Simulation summary

formula  case  theory  remark  result
amorphous HfO2 with 6.7 OH per nm²  reaction [C4H9O3P]H* + Hf(NEtMe)4 → [C4H9O3P]Hf(NEtMe)3* + HNEtMe (Hf(NEtMe)4 = tetrakis(ethylmethylamido)hafnium) at a full inhibitor layer of butylphosphonic acid (bound by BuPO3H2 + OH* → PC4H10O3* + H2O; 3.3 per nm²), less one molecule per cell,, 1.19 nm² cell  rev-vdW-DF2//r2SCAN+rVV10  not checked against measurements; an unconfirmed saddle; one patch of a glass that a learned potential made  energy of the transition state with respect to the separated reactants -0.53 eV; ΔE‡ (from the adsorbed state) 0.63 eV
a-Al2O3 with a surface OH coverage of 7.2 per nm²  reaction O-H* + MoOCl4 → O-MoOCl3* + HCl at a full inhibitor layer of acetylacetone (enol) (bound by Hacac + OH* → C5H7O2* + H2O; 3.6 per nm²), less one molecule per cell,, in-plane cell area 1.11 nm²  r2SCAN+rVV10  not checked against measurements; from a constrained structure, not a true saddle; one patch of a glass that a learned potential made; the slab has a lower form  energy of the transition state with respect to the separated reactants -0.62 eV; ΔE‡ (from the adsorbed state) 0.14 eV; ΔE‡ shift of the TS level by the inhibitor (inhibited − uninhibited, best site on each) 0.65 eV
amorphous Si3N4 with 4.3 NH2 and 4.3 NH per nm²  reaction N-H* + HfCl4 → N-HfCl3* + HCl at a full inhibitor layer of CF3COOH (bound by CF3COOH + NH2* → C2O2F3* + NH3; 3.4 per nm²), less one molecule per cell,, 1.16 nm² cell  r2SCAN+rVV10  not checked against measurements; its edge-sharing tetrahedra may be unusually reactive; one patch of a glass that a learned potential made; the slab has a lower form  energy of the transition state with respect to the separated reactants -0.14 eV; ΔE‡ (from the adsorbed state) 0.89 eV; ΔE‡ shift of the TS level by the inhibitor (inhibited − uninhibited, best site on each) 1.15 eV; adsorbed-product state energy with respect to the isolated reactants -0.35 eV; reaction energy between isolated reactants and isolated products 0.05 eV
a-SiO2 with a surface OH coverage of 4.1 per nm²  reaction O-H* + SiH2(NEt2)2 → O-SiH2(NEt2)* + HNEt2 (SiH2(NEt2)2 = bis(diethylamino)silane) at a full inhibitor layer of (dimethylamino)trimethylsilane (bound by SiMe3(NMe2) + H* → SiC3H9* + C2H7N; 2.8 per nm²), less one molecule per cell,, in-plane cell area 1.45 nm²  r2SCAN+rVV10  not checked against measurements; one patch of a glass that a learned potential made; the slab has a lower form  energy of the transition state with respect to the separated reactants -0.17 eV; ΔE‡ (from the adsorbed state) 0.55 eV; ΔE‡ shift of the TS level by the inhibitor (inhibited − uninhibited, best site on each) 0.71 eV; adsorbed-product state energy with respect to the isolated reactants -1.06 eV; reaction energy between isolated reactants and isolated products -0.65 eV
bare W(110)  reaction [C4H7O]* + Ru(tmm)(CO)3 → [C4H7O]Ru(tmm)(CO)2* + CO (Ru(tmm)(CO)3 = tricarbonyl(trimethylenemethane)ruthenium) at a full inhibitor layer of butanal (bound by butanal → C4H7O* + ½ H2; 4.0 per nm²), 1.48 nm² cell  optB88-vdW//r2SCAN+rVV10  not checked against measurements; from a constrained structure, not a true saddle  energy of the transition state with respect to the separated reactants 2.66 eV; ΔE‡ (from the adsorbed state) 3.20 eV
clean ruthenium (0001) surface  reaction AlMe3 → AlMe2* + Me* (AlMe3 = trimethylaluminium) at a full inhibitor layer of bis(dimethylamino)dimethylsilane (bound by SiMe2(NMe2)2 → SiC6H17N2* + ½ H2; 1.9 per nm²), in-plane cell area 1.57 nm²  r2SCAN+rVV10  not checked against measurements; from a constrained structure, not a true saddle; the inhibitors move aside, over an unknown barrier; the top may be a constrained point on the way into the layer  energy of the transition state with respect to the separated reactants -0.27 eV
clean copper (111) surface  reaction [C5H4N]* + Ru(tmm)(CO)3 → [C5H4N]Ru(tmm)(CO)2* + CO (Ru(tmm)(CO)3 = tricarbonyl(trimethylenemethane)ruthenium) at a full inhibitor layer of pyridine (bound by pyridine → C5H4N* + ½ H2; 4.7 per nm²), in-plane cell area 1.48 nm²  rev-vdW-DF2//r2SCAN+rVV10  not checked against measurements; from a constrained structure, not a true saddle  energy of the transition state with respect to the separated reactants 2.85 eV; ΔE‡ (from the adsorbed state) 3.28 eV